DFT results

* trigonal CsNpAu₂Sb₂ in P3̄m1, No. 164: r2SCAN+rVV10 magnitude of m_s(Np) with SOC 3.70 μB, total spin mag. moment incl. SO coupling 3.93 μB per formula unit
* monoclinic Sc₂WMn₃ in C2/m, No. 12: r²SCAN magnitude of m_s(W) with SOC 0.44 μB
* Ti2TaNb5 in I4/mmm: r²SCAN magnitude of m_s(Ti) with SOC 0.53 μB
* tetragonal RaCuSi₂O₆ in I4/mmm, No. 139: r²SCAN magnitude of m_s(Cu) with SOC 0.67 μB
* monoclinic Mn₂PtAu₆ in C2/m, No. 12: r²SCAN magnitude of m_s(Mn) with SOC 4.24 μB
* tetragonal MnNiPdAu in I4̄m2, No. 119: r²SCAN magnitude of m_s(Mn) with SOC 4.06 μB, magnitude of m_s(Ni) with SOC 0.74 μB
* tetragonal CeIrPtSi₂ in P4/nmm, No. 129: r²SCAN magnitude of m_s(Ce) with SOC 0.77 μB
* Fr3NbF7 in Cm: r²SCAN magnitude of m_s(Nb) with SOC 0.51 μB, total spin mag. moment incl. SO coupling 1.00 μB per formula unit